Formula  Space group  Functional  Result
Sn3Pd4ScSr2  P-4m2, #115  DFT (r2SCAN)  CIELAB lightness L* 76; a* 5; CIE 1976 b* coordinate 0.00; chroma in the CIE L*a*b* colour space 5
AuScSb2  Cm, #8  DFT (r2SCAN)  absorption cross section per unit volume of a small sphere in water from 400 to 700 nm 16 μm²/μm³; absorption cross section per unit volume of a small sphere in water from 700 to 1350 nm 4.5 μm²/μm³
Pd6SrAs2  P4/mmm, #123  DFT (r2SCAN)  elastic modulus c11 147 GPa; elastic modulus c12 12.7 GPa; elastic modulus c13 76.2 GPa; elastic modulus c33 91.6 GPa; elastic modulus c44 46.5 GPa; elastic modulus c66 5.1 GPa
BiEuBa2Na3Sb2  Amm2, #38  r²SCAN+rVV10  average Na Bader charge 0.77 e; average Ba Bader charge 1.23 e; average Eu Bader charge 1.27 e; average Bi Bader charge -2.06 e; average Sb Bader charge -1.99 e
Gd2ZnPo2O14S2  P-1, #2  DFT (r2SCAN)  mean atomic volume 13.8 Å³/atom
MgHgTe2  P3m1  r²SCAN+rVV10 shifted to the HSE06 gap  long-wavelength index of refraction 3.23; ε∞ 10.4; real refractive index (589 nm) 4.37; birefringence in the long-wavelength limit 0.350; double refraction for 589 nm light 0.820; direct absorption edge (α = 1 μm⁻¹) 1.11 eV
Al4PtFe3  P4/mmm, #123  DFT (r2SCAN)  bulk modulus B 138 GPa
SnAg2BaSb2  P-3m1, #164  r²SCAN+rVV10  reflectance (λ = 450 nm) 59 %; reflectance (λ = 550 nm) 59 %; reflectance (λ = 633 nm) 60 %; reflectance (λ = 650 nm) 60 %
Pa2K2S5  Cmce, #64  r²SCAN+rVV10  me* (DOS) 8.4 mₑ; effective density of states for electrons at T = 300 K 6.1e+20 per cm³; splitting between the lowest CB and the next like-spin CB 0.00 eV; energy of the opposite-spin conduction band minimum above the CBM 0.06 eV; hole effective mass 4.7 mₑ; mh* (DOS) 3.0 mₑ
Al6VHf  P4/mmm, #123  DFT (r2SCAN)  magnetic polarization J 0.009 T; spin polarisation P(EF) -8 %
Zr4O  Pm-3m  DFT (r2SCAN)  CIELAB lightness L* 83; a* 0.00; CIE 1976 b* coordinate 1; chroma in the CIE L*a*b* colour space 1
MnSrRbCl5  C2/c, #15  hybrid DFT (HSE06)  calculated band gap Eg 5.57 eV
TiIn2NaI6  P1, #1  r²SCAN+U+rVV10  formation energy per atom -0.82 eV atom⁻¹
WRb3H7  Fmm2, #42  DFT (r2SCAN)  atomization energy per atom with SOC 2.56 eV atom⁻¹
ZrIn2Br6  P4/mnc, #128  r²SCAN+SOC  valence-band spin splitting Δv 0.00 meV; spin-splitting coefficient αVB 0.00 eV Å; magnitude of the conduction-band spin splitting 0.00 meV; conduction-band spin-splitting constant α 0.00 eV Å
GaPtPdMg  F-43m, #216  DFT (r2SCAN)  Fermi-level density of states g(EF) in the presence of SOC 0.39 per eV per atom